Computed values

## Fe3NiB2 (space group Fmm2), (110) surface, 5.4 Å film
DFT (PBEsol) results
surface energy: 2.93 J/m2

## NbS (space group P-6m2), (11-20) surface, 4.9 Å film
r2SCAN meta-GGA results
surface energy: 1.04 J/m2

## Li2CN2 (space group I4/mmm), (100) surface, 7.4 Å film
DFT (PBE) results
surface energy: 0.35 J/m2

## Pd2Au (space group Cmcm), (001) surface, 5.9 Å film
EAM (force field) results
surface energy: 1.41 J/m2

## ordered Zr0.8Ti0.2C (space group C2/m), (100) surface, 19.0 Å film
PET-MAD-S 1.6 (machine-learned potential) results
surface energy: 3.85 J/m2

## CoNiSi4 (space group R-3m), (11-20) surface, 5.7 Å film
DFT (PBE) results
surface energy: 1.57 J/m2

## ordered CdSe0.5Te0.5 (space group P3m1), (11-20) surface, 4.5 Å film
PET-OMAD-S (machine-learned potential) results
surface energy: 0.22 J/m2

## AgCuNiSn (space group Pmn21), (100) surface, 8.9 Å film
PET-OMat-S (machine-learned potential) results
remark: doubtful
surface energy: 0.79 J/m2

## Pd2GaSb (space group Pmn2_1), (100) surface, 3.7 Å film
DFT (PBEsol) results
surface energy: 1.06 J/m2

## ordered Mg0.25Zn0.75O (space group P3m1), (11-20) surface, 8.0 Å film
rigid-ion Morse (force field) results
surface energy: 1.27 J/m2

## VGaSb (space group P3_112), (0001) surface, 4.6 Å film
PET-OMat-S (machine-learned potential) results
surface energy: 0.63 J/m2

## Ti3CuAl2 (space group P2/m), (001) surface, 13.6 Å film
SevenNet-l3i5 (machine-learned potential) results
surface energy: 1.40 J/m2

## ordered In0.5Al0.5As0.5Sb0.5 (space group P3m1), (11-20) surface, 8.6 Å film
r2SCAN meta-GGA results
surface energy: 0.53 J/m2

## face-centered cubic Pd, (110) surface, 12.5 Å film
DFT (PBE) results
surface energy: 1.64 J/m2
measured: Pd (fcc, Fm-3m): mean surface energy = 2.1 J/m²

## CoPdGe2 (space group Pmn21), (100) surface, 10.2 Å film
DFT (PBEsol) results
surface energy: 1.63 J/m2

## CsCl-type NiMn, (110) surface, 6.2 Å film
DFT (PBEsol) results
remark: doubtful: it includes the strain energy of another functional's geometry
surface energy: 2.06 J/m2